Task: estimate the DFT (PBEsol) result for SiO2 (I41/amd).
Answer: enthalpy of formation -2.7 eV/atom
Experiment gives SiO2 (low-quartz, P3121) a formation enthalpy of -910.6 kJ/mol (298 K).

Task: estimate the PET-OMAD-S (machine-learned potential) result for GeSb2Se2Te2 (I-4m2, No. 119) (remark: without LO-TO splitting).
Answer: highest Γ-point phonon frequency 134 1/cm

Q: What does WC give for ordered Sn0.5Ge0.5Se0.5Te0.5 (R3m, No. 160) ((0001) in-plane biaxial strain of -1.5%)?
A: The calculated energy gap is 0.1 eV.

Q: What does DFT (PBE) give for InGaSnO5 (P2/m, No. 10) ((001) in-plane biaxial strain of -3%)?
A: The ΔE vs. the undeformed cell is 18.93 meV/atom and the average of the two in-plane principal stresses (tension taken as positive) is -7.405 GPa.

Task: estimate the rev-vdW-DF2 result for SnSSe (C2/m).
Answer: hole conductivity effective mass (directional harmonic mean) 0.708 m_e

Q: What does PW91 give for mercury sulfide (P3221, No. 154) (remark: doubtful)?
A: The hole conductivity effective mass (directional harmonic mean) is 1.446 m_e.

Task: estimate the HSE06@PBE result for ordered InGa0.5Al0.5O3 (P-6m2, No. 187) (at p = 6 GPa).
Answer: calculated E_g^dir 3.745 eV

Task: estimate the DFT (r2SCAN) result for GeTi2O6 (C222, No. 21).
Answer: calculated E_g^dir 4.147 eV

Q: What does DFT (PBEsol) give for Pt2CuAl2 (P3m1, No. 156)?
A: The cell volume per atom is 16 Å³/atom.

Q: What does PET-MAD-S 1.6 (machine-learned potential) give for CsLaSeTe (Pmm2, No. 25)?
A: The wavenumber of the lowest-lying optical phonon at the Brillouin zone centre (negative if imaginary) is 22.30 1/cm.

Q: What does DFT (PBE) give for FeCoB2 (Pmn21, No. 31) ((001) in-plane biaxial strain of -0.75%)?
A: The density of states within about 0.2 eV of the Fermi energy is 0.605 states/eV per atom, the near-E_F spin polarization is -66.24 %, the maximum local spin moment is 1.233 μ_B, the ΔE vs. the undeformed cell is 1.393 meV/atom and the average of the two in-plane principal stresses (tension taken as positive) is -3.670 GPa.

Q: What does DFT (PBE) give for SnGe4Si (P3m1) (remark: doubtful)?
A: The Hill shear modulus is 22.50 GPa, the Young's modulus (Voigt–Reuss–Hill average) is 59.66 GPa, the elastic stiffness constant C11 is 86.82 GPa, the elastic stiffness constant C12 is 58.66 GPa, the elastic stiffness constant C13 is 23.59 GPa and the elastic stiffness constant C33 is 128.2 GPa.

Q: What does DFT (LDA) give for SnMoS2Se2 (P3m1) (+1.5% biaxial strain in the (0001) plane, other dimensions held)?
A: The density of states within about 0.4 eV of the Fermi energy is 0.220 states/eV per atom.

Q: What does DFT (PBEsol) give for ordered In0.5Ga0.5P0.5As0.5 (P3m1, No. 156) (remark: without LO-TO splitting)?
A: The highest Γ-point phonon frequency is 337 1/cm.

Task: estimate the DFT (r2SCAN) result for ordered Hf0.75Ti0.25N (Pm-3m, No. 221).
Answer: VRH Poisson's ratio 0.243, longitudinal sound speed in the polycrystalline material 6.654 km s⁻¹, aggregate shear-wave velocity V_S 3.876 km s⁻¹ and Debye temperature (elastic) 574.1 K

Q: What does SevenNet-0 (machine-learned potential) give for Ni3Si5Sb (P3m1)?
A: The wavenumber of the lowest-lying optical phonon at the Brillouin zone centre (negative if imaginary) is 38.78 1/cm.

Task: estimate the DFT (PBE) result for Hg2ZnTe3 (C2).
Answer: cell parameter a 7.503 angstrom, b 4.929 angstrom, lattice parameter c 10.37 angstrom, crystallographic density D_x 7.381 g cm⁻³, mean nearest-neighbor separation 2.707 angstrom and conventional unit cell angle β 94.42 °

Q: What does DFT (PBE) give for SnBi2Te4 (I-4m2, No. 119)?
A: The cell volume per atom is 36 Å³/atom.

Task: estimate the SevenNet-l3i5 (machine-learned potential) result for HfGeZr2O8 (P-42m, No. 111).
Answer: enthalpy of formation -3.0 eV/atom

Task: estimate the PBE0@PBE result for KAu3S2 (C2/m, No. 12) (uniaxial strain ε = +2.25% along [001]).
Answer: calculated energy gap 2.8 eV

Task: estimate the DFT (r2SCAN) result for a 2D sheet of Bi3SbTe6 (uniaxial strain of +1% parallel to the shortest primitive vector).
Answer: ΔE vs. the undeformed cell 0.434 meV/atom and 2D uniaxial stress σ (positive in tension) 0.484 N/m

Task: estimate the SCAN result for CsRbTeI6 (F-43m, No. 216) (uniaxial strain ε = +3% along [001]).
Answer: electron effective mass 0.25 m_e

Q: What does DFT (PBE) give for ZnGa2 (P4/mmm, No. 123) (remark: doubtful)?
A: The lattice parameter c is 6.356 angstrom.

Task: estimate the DFT (LDA) result for K5Sr2Sb3 (I4/mmm, No. 139).
Answer: electron effective mass 0.16 m_e